Calculated properties

Crystal	Symmetry	Case	Functional	Remark	Mean electron effective mass [m_e]	observed
Sb₂Te₃	Pnma	-2.4% uniaxial strain parallel to [001]	optB88-vdW	doubtful: the gap is so narrow that the bands may be inverted	0.09	-
AuBiF4	Cmmm	-	r2SCAN+D3(BJ)	-	0.67	-
half-Heusler HfCoBi	F4̄3m	-	DFT-PBEsol	-	1.44	-
HfSnSi₂O₈	I4̄m2	-	DFT-r2SCAN	-	0.43	-
PbCdSe2	P3m1	-	DFT-PBEsol	-	0.34	-
cubic SrHfO₃	-	-	DFT-r2SCAN	-	0.48	-
B3P2As	I-4m2	-0.5% uniaxial strain along [100]	DFT-r2SCAN	-	0.32	-
CdZnSSe	Pmm2	biaxially strained by +0.8% in the (001) plane	DFT-PBE	-	0.10	-
HfS₂	-	2D sheet	rev-vdW-DF2	-	0.44	-
YInN₂	C2/m	ordered C2/m structure	DFT-PBE	-	0.10	-
ZrSi2O6	C222	at 3 GPa	DFT-PBEsol	-	0.59	-
Pb₄S₂SeTe	Pm	biaxially strained by +1.5% in the (100) plane	r2SCAN+rVV10	-	0.35	-
Cd₄HfSnO₈	P2/m	biaxially strained by +1% in the (010) plane	DFT-PBE	-	0.17	-
ordered Cd₀.₂Zn₀.₈O	Cm	biaxially strained by -1.6% in the (001) plane	DFT-PBEsol	doubtful: the gap is so narrow that the bands may be inverted	0.06	-
high cristobalite (SiO₂)	-	under 3 GPa	MS2	-	0.60	SiO2 (amorphous): electron mass = 0.5 m_e (film, tunnelling effective mass, thermally grown thin oxide, Fowler-Nordheim tunnelling)
Sr₂TiSnO₆	Amm2	-	DFT-PBE	-	0.47	-